First-principles data

Calculations on In-Ta co-doped m-ZrO2 (P21/c), 12.5 cat% In and 12.5 cat% Ta (fully relaxed, single Zr24In4Ta4O64 SQS) with r2SCAN+rVV10 (remark: not checked against measurements) yield a Hill bulk modulus of 158 GPa and a Hill shear modulus of 87 GPa.
With DFT (PBEsol), we obtain for ZrO2:(In,Nb) in the polar Pca2₁ phase, on 12.5% and 12.5% of cation sites respectively (fully relaxed, single Zr24In4Nb4O64 SQS) (remark: not checked against measurements) a Hill bulk modulus of 180 GPa and a Hill shear modulus of 94 GPa.
Calculations on the polar Pca2₁ phase of Hf0.5Zr0.5O2 with 12.5 cat.% Yb and compensating vacancies on 3.12% of O sites (fully relaxed, single Hf14Zr14Yb4O62 SQS) with r2SCAN+rVV10 (remark: not checked against measurements) yield a Hill bulk modulus of 213 GPa and a Hill shear modulus of 92 GPa.
With DFT (PBEsol), we obtain for polar orthorhombic (Pca21) ZrO2 with Sr on 3.12% of the cation sites and Mo on 3.12% of the cation sites (stress-free, one quasi-random Zr30SrMoO64 cell) (remark: not checked against measurements) a Hill bulk modulus of 186 GPa and a Hill shear modulus of 95 GPa.
Calculations on the polar Pca2₁ phase of HfO2 with 6.25 cat.% Gd and compensating vacancies on 1.56% of O sites (fully relaxed, single Hf30Gd2O63 SQS) with HSE06 hybrid DFT (remark: not checked against measurements) yield a Hill bulk modulus of 209 GPa and a Hill shear modulus of 107 GPa.
Calculations on polar orthorhombic (Pca21) HfO2 with Mn on 6.25% of the cation sites and compensating vacancies on 3.12% of the O sites (stress-free, one quasi-random Hf30Mn2O62 cell) with HSE06 hybrid DFT (remark: not checked against measurements) yield a Hill bulk modulus of 204 GPa and a Hill shear modulus of 103 GPa.
Calculations on P21/c monoclinic Hf0.5Zr0.5O2 with 12.5% Al and 6.25% Si cation-site substitution and 3.12% compensating O-site vacancies (fully relaxed, single Hf13Zr13Al4Si2O62 SQS) with r2SCAN+rVV10 (remark: not checked against measurements) yield a Hill bulk modulus of 178 GPa and a Hill shear modulus of 78 GPa.
With r2SCAN+rVV10, we obtain for polar orthorhombic (space group No. 29) HfO2 co-substituted with Y (12.5% of cation sites) and Ti (6.25% of cation sites) plus compensating O-site vacancies (3.12% of O sites) (fully relaxed, single Hf26Y4Ti2O62 SQS) (remark: not checked against measurements; the polar phase is strongly distorted) a Hill bulk modulus of 218 GPa and a Hill shear modulus of 97 GPa.
Calculations on monoclinic (P21/c) Hf0.75Zr0.25O2 with uncompensated vacancies on 1.56% of the O sites (stress-free, one quasi-random Hf24Zr8O63 cell) with r2SCAN+rVV10 (remark: not checked against measurements) yield a Hill bulk modulus of 176 GPa and a Hill shear modulus of 100 GPa.
Calculations on the polar Pca2₁ phase of Hf0.5Zr0.5O2 with 9.38 cat.% Zn and compensating vacancies on 4.69% of O sites (fully relaxed, single Zr15Hf14Zn3O61 SQS) with r2SCAN+rVV10 (remark: not checked against measurements) yield a Hill bulk modulus of 191 GPa and a Hill shear modulus of 85 GPa.
Calculations on tetragonal (P42/nmc) Hf0.5Zr0.5O2 with Zn on 6.25% of the cation sites and compensating vacancies on 3.12% of the O sites (stress-free, one quasi-random Hf15Zr15Zn2O62 cell) with r2SCAN+rVV10 (remark: not checked against measurements) yield a Hill bulk modulus of 197 GPa and a Hill shear modulus of 68 GPa.
Calculations on ZrO2 with the monoclinic P21/c structure, Co acceptors on 3.12% of the cation sublattice, O-site vacancies (1.56%) providing charge compensation (fully relaxed, single Zr31CoO63 SQS) with r2SCAN+rVV10 (remark: not checked against measurements) yield a Hill bulk modulus of 175 GPa and a Hill shear modulus of 88 GPa.
Calculations on the polar Pca2₁ phase of Hf0.5Zr0.5O2 with 18.8 cat.% Gd and compensating vacancies on 4.69% of O sites (fully relaxed, single Hf13Zr13Gd6O61 SQS) with r2SCAN meta-GGA (remark: not checked against measurements; the polar phase is strongly distorted; a more distorted form of the stress-free polar phase is lower) yield a Hill bulk modulus of 195 GPa and a Hill shear modulus of 81 GPa.
With r2SCAN+rVV10, we obtain for gallium and vanadium co-doped tetragonal-phase Hf0.5Zr0.5O2 (P42/nmc), at 9.38% and 9.38% of cation sites, respectively (fully relaxed, single Hf13Zr13Ga3V3O64 SQS) (remark: not checked against measurements; the tetragonal cell is distorted, and is tetragonal only on average) a Hill bulk modulus of 154 GPa and a Hill shear modulus of 58 GPa.
With r2SCAN+rVV10, we obtain for Si-Sn co-doped m-HfO2 (P21/c), 3.12 cat% Si and 3.12 cat% Sn (fully relaxed, single Hf30SiSnO64 SQS) (remark: not checked against measurements) a Hill bulk modulus of 196 GPa and a Hill shear modulus of 92 GPa.
With r2SCAN+rVV10, we obtain for tetragonal (P42/nmc) Hf0.5Zr0.5O2 with La on 3.12% of the cation sites and F on 1.56% of the anion sites (stress-free, one quasi-random Zr16Hf15LaO63F cell) (remark: not checked against measurements) a Hill bulk modulus of 184 GPa and a Hill shear modulus of 61 GPa.
With r2SCAN+rVV10, we obtain for monoclinic Hf0.5Zr0.5O2 (P21/c) with La on 6.25% of its metal sites, 1.56% of its O sites vacant as charge compensation and an extra 3.12% vacant without it (fully relaxed, single Hf15Zr15La2O61 SQS) (remark: not checked against measurements) a Hill bulk modulus of 156 GPa and a Hill shear modulus of 89 GPa.
With DFT (PBEsol), we obtain for the polar Pca2₁ phase of Hf0.5Zr0.5O2 with 18.8 cat.% Al and compensating vacancies on 4.69% of O sites (fully relaxed, single Hf13Zr13Al6O61 SQS) (remark: not checked against measurements) a Hill bulk modulus of 172 GPa and a Hill shear modulus of 82 GPa.
With r2SCAN meta-GGA, we obtain for polar orthorhombic (Pca21) Hf0.5Zr0.5O2 with Ca on 9.38% of the cation sites and compensating vacancies on 4.69% of the O sites (stress-free, one quasi-random Zr15Hf14Ca3O61 cell) (remark: not checked against measurements; the polar phase is strongly distorted; a more distorted form of the stress-free polar phase is lower; uncertain, as one strain is very soft) a Hill bulk modulus of 191 GPa and a Hill shear modulus of 68 GPa.
With HSE06 hybrid DFT, we obtain for cation–anion codoped Pca2₁ ZrO2 (Y on 12.5% of cation sites, F on 6.25% of anion sites) (fully relaxed, single Zr28Y4O60F4 SQS) (remark: not checked against measurements) a Hill bulk modulus of 200 GPa and a Hill shear modulus of 99 GPa.
Calculations on P21/c monoclinic Hf0.5Zr0.5O2 with 3.12% La and 3.12% Gd cation-site substitution and 1.56% compensating O-site vacancies (fully relaxed, single Hf15Zr15LaGdO63 SQS) with r2SCAN+rVV10 (remark: not checked against measurements) yield a Hill bulk modulus of 165 GPa and a Hill shear modulus of 91 GPa.
With r2SCAN+rVV10, we obtain for P21/c Hf0.5Zr0.5O2 with 6.25% of the cations replaced by Ce (fully relaxed, single Hf15Zr15Ce2O64 SQS) (remark: not checked against measurements) a Hill bulk modulus of 169 GPa and a Hill shear modulus of 92 GPa.
With DFT-LDA, we obtain for the polar Pca2₁ phase of Hf0.5Zr0.5O2 with 6.25 cat.% Pb and compensating vacancies on 3.12% of O sites (fully relaxed, single Hf15Zr15Pb2O62 SQS) (remark: not checked against measurements) a Hill bulk modulus of 197 GPa and a Hill shear modulus of 101 GPa.
With DFT (PBEsol), we obtain for polar orthorhombic (Pca21) ZrO2 with Y on 3.12% of the cation sites and V on 3.12% of the cation sites (stress-free, one quasi-random Zr30YVO64 cell) (remark: not checked against measurements) a Hill bulk modulus of 188 GPa and a Hill shear modulus of 94 GPa.
With r2SCAN+rVV10, we obtain for Y-Ta co-doped m-ZrO2 (P21/c), 6.25 cat% Y and 6.25 cat% Ta (fully relaxed, single Zr28Y2Ta2O64 SQS) (remark: not checked against measurements) a Hill bulk modulus of 163 GPa and a Hill shear modulus of 91 GPa.
With r2SCAN+rVV10, we obtain for Si-doped t-Hf0.5Zr0.5O2 (P42/nmc) with 3.12% cation substitution and 3.12% of O sites vacant, the vacancies left uncompensated (fully relaxed, single Zr16Hf15SiO62 SQS) (remark: not checked against measurements) a Hill bulk modulus of 190 GPa and a Hill shear modulus of 58 GPa.
With DFT (PBEsol), we obtain for polar orthorhombic (Pca21) HfO2 with In on 3.12% of the cation sites and Ta on 3.12% of the cation sites (stress-free, one quasi-random Hf30InTaO64 cell) (remark: not checked against measurements) a Hill bulk modulus of 217 GPa and a Hill shear modulus of 111 GPa.
With DFT-LDA, we obtain for ZrO2:(Sr,Mo) in the polar Pca2₁ phase, on 6.25% and 6.25% of cation sites respectively (fully relaxed, single Zr28Sr2Mo2O64 SQS) (remark: not checked against measurements; uncertain, as one strain is very soft) a Hill bulk modulus of 201 GPa and a Hill shear modulus of 95 GPa.
Calculations on tetragonal (P42/nmc) ZrO2 co-doped with La on 6.25% and Y on 6.25% of the cation sites, with compensating vacancies on 3.12% of the O sites (fully relaxed, single Zr28La2Y2O62 SQS) with r2SCAN+rVV10 (remark: not checked against measurements) yield a Hill bulk modulus of 195 GPa and a Hill shear modulus of 69 GPa.
Calculations on ZrO2:(Ca,W) in the polar Pca2₁ phase, on 6.25% and 6.25% of cation sites respectively (fully relaxed, single Zr28Ca2W2O64 SQS) with HSE06 hybrid DFT (remark: not checked against measurements) yield a Hill bulk modulus of 173 GPa and a Hill shear modulus of 96 GPa.
With r2SCAN meta-GGA, we obtain for the polar Pca2₁ phase of Hf0.5Zr0.5O2 with 6.25 cat.% Ni and compensating vacancies on 3.12% of O sites (fully relaxed, single Hf15Zr15Ni2O62 SQS) (remark: not checked against measurements) a Hill bulk modulus of 204 GPa and a Hill shear modulus of 96 GPa.
Calculations on polar orthorhombic (Pca21) Hf0.5Zr0.5O2 with Y on 12.5% of the cation sites, Ce on 6.25% of the cation sites and compensating vacancies on 3.12% of the O sites (stress-free, one quasi-random Hf13Zr13Y4Ce2O62 cell) with r2SCAN+rVV10 (remark: not checked against measurements; the polar phase is strongly distorted; a more distorted form of the stress-free polar phase is lower) yield a Hill bulk modulus of 213 GPa and a Hill shear modulus of 90 GPa.